DFT results

CsPd5TlTe2 [P4/mmm] / r2SCAN / line resistivity at 8 nm linewidth and 300 K (square cross-section, r2SCAN): 31.3 μΩ·cm
ZrGa2 [Imma] / r2SCAN / line resistivity at 8 nm linewidth and 300 K (square cross-section, r2SCAN): 56.8 μΩ·cm
Ca2NiRhH6 [Fm-3m] / r2SCAN / line resistivity at 8 nm linewidth and 300 K (square cross-section, r2SCAN): 5.9 μΩ·cm
ThPd2Be2 [I4/mmm] / r2SCAN / line resistivity at 8 nm linewidth and 300 K (square cross-section, r2SCAN): 33.5 μΩ·cm
ScH [P-3m1] / r2SCAN / line resistivity at 8 nm linewidth and 300 K (square cross-section, r2SCAN): 34.8 μΩ·cm
calcium monofluoride [P4/nmm] / r2SCAN / line resistivity at 8 nm linewidth and 300 K (square cross-section, r2SCAN): 17.8 μΩ·cm
V3BN [Cmcm] / r2SCAN / line resistivity at 8 nm linewidth and 300 K (square cross-section, r2SCAN): 29.1 μΩ·cm
lanthanum monoxide [P4/nmm] / r2SCAN / line resistivity at 8 nm linewidth and 300 K (square cross-section, r2SCAN): 41.9 μΩ·cm
BaMg2Ag2 [I4/mmm] / r2SCAN / line resistivity at 8 nm linewidth and 300 K (square cross-section, r2SCAN): 25.0 μΩ·cm
YPd2Be5 [P-6m2] / r2SCAN / line resistivity at 8 nm linewidth and 300 K (square cross-section, r2SCAN): 38.1 μΩ·cm
A15 V3Ir [Pm-3n] / r2SCAN / line resistivity at 8 nm linewidth and 300 K (square cross-section, r2SCAN): 31.7 μΩ·cm
CaLaSi2H2 [Amm2] / r2SCAN / line resistivity at 8 nm linewidth and 300 K (square cross-section, r2SCAN): 34.5 μΩ·cm